Simulation summary

formula; space group; case; method; result
ordered In₀.₂₅Ga₀.₇₅P₀.₇₅As₀.₂₅; Amm2; +1% uniaxial strain along [001], other dimensions held; hybrid DFT (HSE06); "theoretical min. direct gap 1.629 eV; strain energy per atom 0.853 meV per atom; tension-positive uniaxial stress 1.219 GPa"
Rb2CaCl2I2; I4/mmm; at 4.5 GPa; B3LYP; theoretical min. direct gap 5.664 eV